With HISS, we obtain for a Si₂Ge≡Ge• centre near the SiO2/relaxed Si0.5Ge0.5(001) interface (0.9 Å into the Si0.5Ge0.5 from interface 1, total charge -1, reaction: Ge-H + H in a bond of the channel → bare Ge + H2) (remark: one path at one site in one model; the bonds that change differ from those named; the same calculation in HSE06 missed its lab check) an energy of the initial state relative to the neutral dangling bond alone, H2 in the gas and an electron at the conduction edge of Si0.5Ge0.5 of -0.23 eV, an energy of the transition state relative to the neutral dangling bond alone, H2 in the gas and an electron at the conduction edge of Si0.5Ge0.5 of 0.36 eV and an energy of the final state relative to the neutral dangling bond alone, H2 in the gas and an electron at the conduction edge of Si0.5Ge0.5 of -0.07 eV.